* Cs2SnCl2I2 in I4/mmm, -0.8% biaxial strain in the (100) plane: HISS+SOC (remark: without LO-TO splitting) highest optical phonon frequency at Γ 113 cm⁻¹
* InAl$_{5}$N$_{4}$Sb$_{2}$ in R3: PBEsol (remark: without LO-TO splitting) highest optical phonon frequency at Γ 786 cm⁻¹